r²SCAN predicts that ordered As-for-N substitution (1 per 8 N sites) in AlN (space group P6$_{3}$mc) (WZ structure, P3m1 Al$_{8}$N$_{7}$As cell, charge state q = 0, tension ∥ [0001], other σ$_{ij}$ = 0) has a stored elastic energy at 1% elongation of 1.1 meV atom⁻¹, a stored elastic energy at 2.5% elongation of 6.9 meV atom⁻¹, a stored elastic energy at 5% elongation of 27.0 meV atom⁻¹, a stored elastic energy at 7.5% elongation of 59.4 meV atom⁻¹, a stored elastic energy at 8.8% elongation of 79.6 meV atom⁻¹ and a stored elastic energy at 10% elongation of 101.9 meV atom⁻¹.